ZnPtCoTi (space group F-43m)
functional: PBEsol
remark: not the ground state
average volume per atom: 13 Å^3/atom

NbK$_2$FrO$_4$ (space group I-42m)
functional: r2SCAN
average volume per atom: 22 Å^3/atom

TaRbCl$_6$ (space group C2/m)
functional: HSE06
average volume per atom: 32 Å^3/atom

MoPtS$_4$ (space group C2/m)
functional: GFN1-xTB (tight binding)
remark: doubtful: it relaxed to a cell whose proportions differ from the given one's by over 8%
average volume per atom: 17 Å^3/atom